crystal  case  functional  net magnetic moment of the simulation cell (spin only) [μB]  maximum site-projected spin moment [μB]
ScAlO3 perovskite  C-on-O substitution (site 1 of 2), 8.33% C substitution  optB88-vdW  1.999  0.722